First-principles data

rev-vdW-DF2 predicts that HCOOH* → CHOH* + O* on Cp-precovered Mo(110) (2.3 Cp/nm²) (1.75 nm² cell) (remark: this method missed its lab check on clean surfaces' barriers; the barrier may be too high, as the path starts above the reactants' lowest state) has an activation barrier relative to the adsorbed reactant of 0.43 eV and a reverse activation energy relative to the separately adsorbed products of 1.72 eV.

rev-vdW-DF2 predicts that the elementary step Mo(NH3)F* → Mo(NH3)* + F* on β-Mo2N(001) (Mo/N termination) (remark: this method missed its lab check) has an activation barrier relative to the adsorbed reactant of 0.51 eV.

r2SCAN+rVV10//rev-vdW-DF2 gives ring opening of adsorbed cyclo[C(CH3)(NCH3)N(CH3)Si] to SiC(CH3)(NCH3)2* on Ru(10-11) (remark: the same calculation in rev-vdW-DF2 missed its lab check; a pose with a barely broken bond is lower; only an estimate, as no saddle converged; further bonds break past the saddle) an activation barrier relative to the adsorbed reactant of 2.37 eV.

optB88-vdW//rev-vdW-DF2 predicts that *CHCHCCHO → *CHCHCCO + *H over Ir(111) (remark: the same calculation in rev-vdW-DF2 missed its lab check) has an activation barrier relative to the adsorbed reactant of 0.71 eV.

RPBE//rev-vdW-DF2 gives the decomposition of the PH adsorbate to H and P adatoms on rhodium (211) an activation barrier relative to the adsorbed reactant of 0.19 eV.

RPBE//rev-vdW-DF2 gives *SiFI3 → *SiFI2 + *I on C54-TiSi2(111) (Si-terminated) (remark: the reactant is unbound in this method, so this means little) an activation barrier relative to the adsorbed reactant of 0.17 eV.

optB88-vdW//rev-vdW-DF2 gives cyclo[C(CH2CH3)(SiH3)CHCHCHCH]* → EtCp* + SiH3* on Ni/Si-terminated NiSi(111) (remark: the same calculation in rev-vdW-DF2 missed its lab check; a much lower path may exist; only an estimate, as no saddle converged) an activation barrier relative to the adsorbed reactant of 1.49 eV and a saddle-point energy with respect to the gaseous reactant of -0.22 eV.

rev-vdW-DF2 predicts that the reaction CpH* → (Cp)* + H* on Al-terminated θ-CuAl2(001) (remark: this method missed its lab check) has an activation barrier relative to the adsorbed reactant of 1.07 eV and a saddle-point energy with respect to the gaseous reactant of -0.45 eV.

RPBE//rev-vdW-DF2 predicts that the reaction Ru(acac)2(CO)2* → Ru(acac)(CO)2* + acac* on Al-terminated RuAl(100) (acac: acetylacetonate) has an activation barrier relative to the adsorbed reactant of 0.28 eV and a saddle-point energy with respect to the gaseous reactant of -1.26 eV.